Computed values

Formula  Space group  Method  Result
HfPt2  I4/mmm  DFT-PBEsol  near-Fermi-level density of states (DOS, window half-width ≈ 0.2 eV) 0.583 states/eV per atom; average band velocity magnitude at E_F 4.211 10⁵ m/s; modulus of rigidity (Hill average) 44.42 GPa; E_VRH 124.7 GPa; Poisson's ratio (Voigt–Reuss–Hill average) 0.404
Mg2SnHg3Se3Te3  #8  DFT-PBEsol  computed bandgap energy 0.54 eV
AlLaSn  #194  DFT-PBEsol  bulk modulus K 66 GPa
Al3P2Sb  #44  GLLB-SC  computed bandgap energy 1.39 eV